Computed values

- rs-Al0.67Sc0.33N doped with 12.5% O (anion-site basis) and containing 4.17% compensating cation vacancies (cation-site basis), stress-free, one quasi-random Al30Sc16N42O6 cell: DFT (LDA) (remark: not checked against measurements) a lattice parameter 4.173 Å
- hydroxylated α-Al2O3(0001) surface with 15.3 bridging OH groups per nm², Si atom (in SiH3; bonded to 3 H, and to O of the surface) of the adsorbed product of the step O-H* + Si2H6 → O-SiH3* + SiH4, coverage 0.73 per nm²: r2SCAN on r2SCAN+rVV10 geometries (remark: the product may have lower forms) Si Bader charge (ground state) 2.81 e, Bader charge on Si in the core-hole state, including the charge of the hole 2.25 e, increase in the adsorbate's Bader electron population with the core hole (an overestimate of the charge transfer) 0.31
- SiH(NMe2)3 adsorbed on bare Si0.5Ge0.5(100), with buckled dimers (p(2×2)), coverage 0.82 per nm², intact: RPBE-D3//r2SCAN+rVV10 (remark: the same calculation in r2SCAN+rVV10 missed its lab check; one random arrangement of the alloy) electronic adsorption energy ΔE_ads, exothermic negative -1.19 eV
- CH3CC* + O* → CH2CC* + OH* on Mo(321): RPBE//rev-vdW-DF2 (remark: not checked against measurements) ΔEr (each adsorbed species calculated separately) 0.44 eV
- a free-standing (001) film of 6 cation layers cut from non-polar orthorhombic (Pbcn) ZrO2, indexed on a 5.0 × 5.6 × 5.2 Å cell, bare: PBEsol on r2SCAN+rVV10 geometries (remark: not checked against measurements; the Pbcn crystal isn't quite a minimum; the film left that phase as it relaxed, and what it became depends on the search) surface excess energy per unit area relative to the parent crystal, averaged over both sides 1.339 J m-2, energy with respect to the bulk monoclinic (P21/c) phase 552.7 meV per cation, vacuum-level difference ΔE_vac between the two sides (absolute value) 0.00 eV
- amorphous Si2N2O with 1.7 NH2, 3.4 OH and 3.4 NH per nm², reaction NH2* + aniline → NHPh* + NH3, 1.18 nm² cell, gas at 10 Pa: transition-state theory on rev-vdW-DF2//r2SCAN+rVV10 (remark: this method missed its lab check on sticking probabilities; a lower path may exist; its edge-sharing tetrahedra may be unusually reactive; one patch of a glass that a learned potential made; the slab has a lower form) log10 of the net rate per site in s⁻¹ at 150 °C, for this reaction in the absence of competing ones -11.4, log10 of the net rate per site in s⁻¹ at 250 °C, for this reaction in the absence of competing ones -9.6, log10 of the net rate per site in s⁻¹ at 350 °C, for this reaction in the absence of competing ones -8.3, log10 of the net rate per site in s⁻¹ at 450 °C, for this reaction in the absence of competing ones -7.3
- non-crystalline Ga-Zn oxide of metal composition Ga:Zn = 5:1, Ga atom (bonded to 4 O; 3.04 Å from the defect) at an O vacancy holding one H (charge +1; as H on metal; the missing O was bonded to 3 Ga; nearest metals Ga at 1.7 Å, Ga at 1.8 Å, Ga at 2.2 Å, Ga at 3.5 Å and Ga at 3.5 Å): HSE06 on r2SCAN geometries (remark: such values missed their lab check; a learned potential made the glass) ⁷¹Ga NMR quadrupolar coupling parameter C_Q 20.8 MHz
- Ti3AlC(001)/monoclinic HfO2(001)/Ti3AlC(001), interstitial O (2.1 Å into the monoclinic HfO2(001) from the electrode's outer plane; nearest its centre are O at 0.0 Å, Hf at 2.0 Å and Hf at 2.1 Å) in a stack: PBEsol on r2SCAN geometries (remark: atoms' shifts narrowly missed their lab check; one small model of the interface; includes a wider rearrangement of the stack; the stack's own moments are left out) defect-induced initial-state ΔEB(Hf 4f) for one atom at a distance of 2.0 Å from the defect center -0.24 eV, defect-induced initial-state ΔEB(Hf 4f) for one atom at a distance of 2.1 Å from the defect center 0.17 eV, defect-induced initial-state ΔEB(Ti 2p) for one atom at a distance of 2.4 Å from the defect center 0.05 eV, defect-induced initial-state ΔEB(O 1s) for one atom at a distance of 2.6 Å from the defect center -0.08 eV, initial-state O 1s core-level shift (CLS) in binding energy due to the defect for a single atom at 2.8 Å from its centre (lower in value of 2 inequivalent sites there) -0.16 eV, defect-induced O 1s XPS binding energy shift in the initial-state approximation for the one atom of the higher-valued of 2 types located 2.8 Å from the center of the defect -0.07 eV
- P21/c HfO2 with 25% of the cations replaced by Ge, stress-free, one quasi-random Hf24Ge8O64 cell: hybrid DFT (HSE06) (remark: not checked against measurements; the monoclinic phase is strongly distorted) direction-averaged optical permittivity 4.22
- baddeleyite-type hafnium dioxide, B-on-Hf substitution, net spin 1 μB at charge 0 and 0 μB at charge -1: DFT (r2SCAN) (remark: it has rearranged away from the named sites; the host also self-traps holes; from an extrapolated curve; such barriers missed their lab check, and real ones can be far lower) classical hole capture barrier at charge -1 from the configuration coordinate diagram 0.11 eV, Marcus-theory energy barrier to hole capture, initial charge -1 0.16 eV
- Cu (copper) [Fm-3m, no. 225]: DFT (r2SCAN) (remark: not checked against measurements) area-normalized bulk ballistic conductance G_bal/A along [111] at 300 K 1.12 ×10¹⁵ S/m²
- antipolar orthorhombic (Pbca) Hf0.5Zr0.5O2 with Gd on 6.25% of the cation sites and compensating vacancies on 1.56% of the O sites, clamped to the polar phase's (001) plane at -1% biaxial strain, in its own lowest orientation, one quasi-random Hf15Zr15Gd2O63 cell: r2SCAN+rVV10 effective coordination number (ECN) of O 3.4, mean O bond length 2.137 Å
- charge-compensated La/Ge co-doped polar orthorhombic Hf0.5Zr0.5O2 (Pca2_1) with La on 6.25% and Ge on 3.12% of cation sites and vacancies on 1.56% of O sites, stress-free, one quasi-random Zr15Hf14La2GeO63 cell, uniform polarization reversal with the polar and spacer layers swapping roles: HSE06 on r2SCAN+rVV10 geometries (remark: not checked against measurements; includes an atom's hop to another site) ferroelectric switching barrier 34.7 meV per formula unit
- Cu monomer at a close-packed step on Rh(100): transition-state theory on PBEsol (remark: the same calculation in r2SCAN+rVV10 missed its lab check on barriers) k_hop,down per path (T = 25 °C) 0.00041 s⁻¹, k_hop,down per path (T = 100 °C) 0.66 s⁻¹, k_hop,down per path (T = 250 °C) 3000 s⁻¹, k_hop,down per path (T = 400 °C) 320000 s⁻¹
- three-pulse thermal ALD process for Al3Ta with Ta(CH3)3Cl2 first, Al(CH3)3 second and H2 third on Al-terminated Al3Ta(110), doses: 10 Pa for 2 s then 100 Pa for 10 s then 100 Pa for 10 s, with 5 s purges: a mean-field microkinetic model on r2SCAN+rVV10//rev-vdW-DF2 (worse than guessing on published processes) (remark: this model missed its lab check; growth from the precursor alone may be false; the model has no sink for the precursor's carbon, so any that stays limits growth; saturation is unsure, as dense layers rebuild the surface; no growth of Al3Ta, with solid C favoured; that may be false, as this functional puts deposition too far uphill; the co-reactant alone keeps depositing its own metal; not yet steady) net areal density of Al atoms added per cycle at 300 °C 0.76 atoms/nm², net areal density of Ta atoms added per cycle at 300 °C 0.00 atoms/nm²
- reactant complex of the gas-phase protolysis Ni(acac)2 + HCl → Ni(acac)Cl + Hacac, triplet; Hacac: acetylacetone (enol), acac: acetylacetonate: ωB97X-D3(BJ) distance between the Ni and O atoms whose bond is broken in the reaction 1.93 Å, Mayer bond order of the Ni–O bond broken in the reaction 0.96, distance between the H and Cl atoms whose bond is broken in the reaction 1.31 Å, Mayer bond order of the H–Cl bond broken in the reaction 0.92, Ni–Cl distance (bond formed in the reaction) 4.16 Å, Ni–Cl Mayer BO (bond made in the reaction) 0.00
- amorphous SiO2 with 4.1 OH per nm², Cl atom (in Cl3Ta; bonded to Ta; accepting an H bond from O; Cl-Ta 2.37 Å) of the adsorbed product of the step O-H* + O-TaCl4* → (O)2TaCl3* + HCl (earlier: TaCl5 binds at O-H and loses Cl as HCl), coverage 0.69 per nm²: r2SCAN+rVV10 (remark: one small patch, and a learned potential made the glass; the surface is metastable, as it has a lower form; the product may have lower forms) r(H···A) as hydrogen-bond acceptor from O–H 2.59 Å, height along the surface normal, measured from the adsorbate-free slab's topmost heavy atom 2.1 Å
- Ru [P63/mmc], free-standing 0.8 nm diameter [2-1-10] nanowire, 10 atoms per repeat: DFT (r2SCAN) (remark: magnetic here, unlike the bulk, perhaps spuriously; functionals differ widely on its moments) maximum magnetic moment per atomic site 0.55 Bohr magnetons, minimum local magnetic moment (negative if antiparallel to the largest) -0.09 Bohr magnetons, sum of local magnetic moments per 10-atom cell 1.34 Bohr magnetons
- bixbyite scandium(III) oxide, Sc vacancy, in its lowest form at each charge: DFT (r2SCAN) (remark: not checked against measurements) lowest principal value of the force dipole tensor at defect charge q = -3, Fermi level at the top of the valence band (positive when it dilates the crystal) 8.4 eV, second-largest principal value of the elastic dipole tensor Pij at q = -3 with the Fermi level at the valence band edge (positive sign for expansion) 8.4 eV, highest principal component of the elastic dipole tensor, P_max (charge state -3, Fermi level at the valence band maximum, positive for expansion of the host) 16.5 eV
- gas-phase ion-pair formation e⁻ + RhCp(C2Me2)(CO) → RhCp(CO)⁻ + MeC≡CMe⁺ + e⁻, C2Me2: 2-butyne: B2GP-PLYP-D3(BJ)//ωB97X-D3(BJ) (remark: not checked against measurements) thermochemical threshold at 0 K 9.79 eV
- EtNH2 adsorbed on Si(100)-(2×1), with one OH and one H on each dimer, and every OH on the same side of the row, coverage 0.85 per nm², intact: r2SCAN+rVV10 surface distortion energy 0.21 eV, molecular deformation energy on adsorption 0.00 eV, interaction energy of the strained adsorbate and surface in the distortion/interaction analysis -1.06 eV, nonlocal dispersion contribution to the adsorption energy -0.19 eV
- beta-gallia [C2/m, no. 12], diffusion of interstitial He, path: the lowest for long-range travel along one line, charge 0: DFT (r2SCAN) (remark: not checked against measurements) lowest principal component of the activation elastic dipole tensor, transition state minus the orientation average of the ground state (positive if the crystal expands) -1.7 eV, middle eigenvalue of ΔP = P_saddle − ⟨P_ground state⟩, with ⟨ ⟩ the average over orientations (positive for lattice expansion) 0.8 eV, largest eigenvalue of ΔPij = Pij(saddle) − ⟨Pij(ground state)⟩ averaged over orientations (positive for lattice expansion) 7.8 eV
- F on O's site in amorphous In-Ga-Zn oxide (In:Ga:Zn = 3:1:1), charge +1, as a fluoride ion, with F bonded to In at 2.20 Å, In at 2.26 Å, In at 2.47 Å: DFT (r2SCAN) (remark: a learned potential made the glass) highest harmonic wavenumber of the defect with the host atoms frozen 355 cm⁻¹, net atomic charge of that F from Bader analysis -0.81 e
- aqueous cleavage of the Si-O bond of Si(OH)2-O in the ring Si(OH)2O(Si(OH)2O)3 (a cluster model of SiO2) by HF with H3O⁺, 3 further explicit waters, etchant at 1 mol/L, its parts already together, associative path: r2SCAN-D4/SMD//B3LYP-D4 (remark: this method missed its lab check) Gibbs free energy of the reactant complex relative to the separated reactants at 25 °C 1.2 kJ/mol, Gibbs free energy of the first transition state (Si-F bond formation and H transfer) relative to the separated reactants at 25 °C 39.9 kJ/mol, relative Gibbs energy of intermediate 1 (adduct, 25 °C, separated reactants = 0) 20.2 kJ/mol, Gibbs free energy of the second intermediate (adduct) relative to the separated reactants at 25 °C 26.0 kJ/mol, Gibbs energy ΔG of transition state 3 (hydrogen transfer step) with respect to infinitely separated reactants at 25 °C 39.1 kJ/mol, ΔG(separated reactants → adduct IM3) at 25 °C 33.6 kJ/mol